Calculated properties

aqueous cleavage of the Si-Ge bond of Si(OSiH3)(GeH3)2-GeH3 (a cluster model of SiGe under its native oxide) by HF, 3 further explicit waters, etchant at 1 mol/L, associative path
functional: ωB97M-V/C-PCM//B3LYP-D4
remark: this method missed its lab check; ωB97M-V's barriers for Ge and SiGe are far above those from measured etch rates
Gibbs free energy of activation ΔG‡ at 25 °C for the greatest climb from the reactants or any previously reached minimum: 92.0 kJ mol⁻¹
log₁₀(k$_{TST}$/s⁻¹) per bond (25 °C, [etchant] = 1 M): -3.3

c-Ge (Fd-3m) containing 1.4×10²¹ Tl atoms per cm³ on lattice sites (3.12 at.%), periodic array of neutral dopants, at the undoped r2SCAN lattice, no spin-orbit coupling, conduction band edge taken at L
functional: DFT-r2SCAN
remark: not checked against measurements
distance of E$_{F}$ below the VB edge: 0.463 eV
energy difference between the conduction band edge and the Fermi level (E$_{c}$ − E$_{F}$): 0.747 eV

Al5 Co2 in P6$_{3}$/mmc, No. 194
functional: optB88-vdW//rev-vdW-DF2
formation energy per atom: -0.47 eV/atom
lab value: formation enthalpy -70 kcal/mol, or -0.434 eV/atom (hexagonal)

hydrogen-free silicon oxycarbide glass with 9 atomic percent carbon (simulated as Si$_{42}$C$_{10}$O$_{64}$), reaction Si-O + HCl → Si-Cl + H-O of one molecule with one Si-O bond, at one 1.66 Å bond picked as typical, with the attacked Si bonded to 3 O and 1 C, and the leaving O to 2 Si at an angle of 129° to the bond
functional: r2SCAN+rVV10
remark: this method missed its lab check on reaction energies; the glass is a bond-switching model
product-state energy with the free molecule plus empty glass as the zero of energy (negative = more stable): 1.23 eV